{"compound": "Cu2GaAlSe2S2", "space_group": "C2", "system": "neutral Ga vacancy, Ga-rich", "method": "r²SCAN+rVV10", "defect formation energy [eV]": 3.08}
{"compound": "SnTe", "space_group": "R3m", "system": "neutral Sn vacancy, Sn-rich", "method": "DFT-r2SCAN", "defect formation energy [eV]": 0.22}
{"compound": "RbSnTe₃", "space_group": "P-1, no. 2", "system": "V_Sn (q = 0), Sn-rich", "method": "r²SCAN+rVV10", "defect formation energy [eV]": 1.22}
{"compound": "SrZnNi(PO₄)₂", "space_group": "P-1, no. 2", "system": "V_O (q = 0), O-rich", "method": "r²SCAN+U", "defect formation energy [eV]": 4.74}
{"compound": "MgNiGe₂O₆", "space_group": "R3, no. 146", "system": "V_O (q = 0), O-rich", "method": "r²SCAN+U", "defect formation energy [eV]": 5.28}
{"compound": "Pt2Sn", "space_group": "Pnma", "system": "neutral Sn vacancy, Sn-rich", "method": "DFT-r2SCAN", "defect formation energy [eV]": 1.89}
{"compound": "Hf₆IrN₄", "space_group": "Cmcm, no. 63", "system": "V_N (q = 0), N-rich", "method": "DFT-r2SCAN", "defect formation energy [eV]": 3.71}
{"compound": "PtZn₂Ga", "space_group": "P6₃/mmc, no. 194", "system": "V_Zn (q = 0), Zn-rich", "method": "DFT-r2SCAN", "defect formation energy [eV]": 0.91}
{"compound": "La₃GaSe₂", "space_group": "Immm, no. 71", "system": "V_Ga (q = 0), Ga-rich", "method": "r²SCAN+rVV10", "defect formation energy [eV]": 1.83}
{"compound": "LaPd₃In₂", "space_group": "P6/mmm, no. 191", "system": "V_Pd (q = 0), Pd-rich", "method": "DFT-r2SCAN", "defect formation energy [eV]": 1.31}
{"compound": "AgInTeSe", "space_group": "I212121", "system": "neutral Ag vacancy, Ag-rich", "method": "r²SCAN+rVV10", "defect formation energy [eV]": 0.52}
{"compound": "orthorhombic TmAlO₃", "system": "V_O (q = 0), O-rich", "method": "DFT-r2SCAN", "defect formation energy [eV]": 7.25}
{"compound": "Mg2CdZnO4", "space_group": "I-42m", "system": "neutral O vacancy, O-rich", "method": "DFT-r2SCAN", "defect formation energy [eV]": 4.41}
{"compound": "double perovskite barium manganese tungstate", "system": "V_W (q = 0), W-rich", "method": "r²SCANh", "defect formation energy [eV]": 7.15}
{"compound": "InSbSe", "space_group": "Pm, no. 6", "system": "V_Se (q = 0), Se-rich", "method": "r²SCAN+rVV10", "defect formation energy [eV]": 2.28}
{"compound": "BaGeSi₃O₉", "space_group": "Ama2, no. 40", "system": "V_O (q = 0), O-rich", "method": "DFT-r2SCAN", "defect formation energy [eV]": 3.69}
{"compound": "Y₂HfO₅", "space_group": "Cmcm, no. 63", "system": "V_O (q = 0), O-rich", "method": "DFT-r2SCAN", "defect formation energy [eV]": 6.88}
{"compound": "ThHfZr2N4", "space_group": "R3m", "system": "neutral N vacancy, N-rich", "method": "DFT-r2SCAN", "defect formation energy [eV]": 3.69}
{"compound": "ThRh₅As₂", "space_group": "Immm, no. 71", "system": "V_Th (q = 0), Th-rich", "method": "DFT-r2SCAN", "defect formation energy [eV]": 5.47}
{"compound": "CdInSbTe", "space_group": "Pmm2, no. 25", "system": "V_Cd (q = 0), Cd-rich", "method": "r²SCAN+rVV10", "defect formation energy [eV]": 1.71}
{"compound": "BaNb₄O₆", "space_group": "P4/mmm, no. 123", "system": "V_O (q = 0), O-rich", "method": "DFT-r2SCAN", "defect formation energy [eV]": 5.66}
{"compound": "Hg3Te2S", "space_group": "Imm2", "system": "neutral Hg vacancy, Hg-rich", "method": "r²SCAN+rVV10", "defect formation energy [eV]": 1.27}
{"compound": "Fe₂IrGa", "space_group": "F-43m, no. 216", "system": "V_Fe (q = 0), Fe-rich", "method": "DFT-r2SCAN", "defect formation energy [eV]": 0.10}
{"compound": "Y4PtS2", "space_group": "Cmcm", "system": "neutral Y vacancy, Y-rich", "method": "r²SCAN+rVV10", "defect formation energy [eV]": 2.38}